La3RuTe(010) surface [C2/m, No. 12], 6.5 Å thick film | r²SCAN | calculated electronic band gap: 0.00 eV
Co2ZrGe2 [I4/mmm, No. 139] | GGA-PBEsol | calculated electronic band gap: 0.00 eV
RbCl2F(010) surface [Cm, No. 8], 11.5 Å thick film | GGA-PBEsol | calculated electronic band gap: 2.67 eV
NbCu2 [I4/mmm], (100) surface, 6.8 Å film | vdW-DF3-opt2 | calculated electronic band gap: 0.00 eV
Rb2HgGeSe4 [I-4], (100) surface, 7.7 Å film | HSE | calculated electronic band gap: 2.28 eV
TiMoAl4(110) surface [Imma, No. 74], 8.2 Å thick film | HSE12 | calculated electronic band gap: 0.00 eV
Ba4AgGe [C2/c], (001) surface, 9.2 Å film | HISS | calculated electronic band gap: 0.00 eV
CaIr2GaSi(100) surface [P4/nmm, No. 129], 8.2 Å thick film | HSE | calculated electronic band gap: 0.00 eV
Zr4NiGa [I422] | DFT-LDA | calculated electronic band gap: 0.00 eV
Na3H2I, (100)-oriented film, about 9 Å thick, orientation given in the ordered crystal's axes, with rubidium in place of the outermost sodium | HSE | calculated electronic band gap: 3.60 eV
Rh3NiB2(100) surface [C2/m, No. 12], 5.5 Å thick film | HSE | calculated electronic band gap: 0.00 eV
RuAg6IrPd [Imm2] | PBEsol+DMFT | calculated electronic band gap: 0.00 eV